Calculated properties

According to r2SCAN, Mn migration by the vacancy mechanism in HfB2 (P6/mmm) (on Hf's site, paired with a vacancy of Hf) has a Bader atomic charge of manganese in the transition-state configuration of 0.73 e, a magnetic moment of Mn at the transition state of 3.30 Bohr magnetons, a relaxation volume at the saddle point of 0.6 Å³, a closest Mn-B contact in the saddle-point configuration of 2.28 Å and a closest Mn-Hf contact in the saddle-point configuration of 2.60 Å.
According to r2SCAN, interstitial Mn in Pd2 Si1 (P6̄2m, no. 189) has a QTAIM atomic charge q(Mn) of 0.83 e, a μ(Mn) of 4.07 Bohr magnetons, a relaxation volume of 17.5 Å³, a shortest manganese-palladium distance of 2.50 Å and a shortest manganese-silicon distance of 2.61 Å.